Formula & Space group & Case & Theory & Remark & Result \\
\hline
monoclinic HfO2 & P21/c & interstitial Al & DD-RSH-CAM & this charge state isn't settled & nearest-neighbour Al–O distance, charge state +3 1.76 Å; nearest-neighbour Al–O distance, charge state +1 1.75 Å; nearest-neighbour Al–O distance, charge state -1 1.96 Å \\
tetragonal perovskite BaTiO$_{3}$ & - & point defect Al$_\text{Ba}$ & r²SCAN & the perfect host is probably unstable at 0 K & nearest-neighbour Al–O distance, charge state +1 1.82 Å; off-centre displacement of the Al atom at charge +1 1.40 Å \\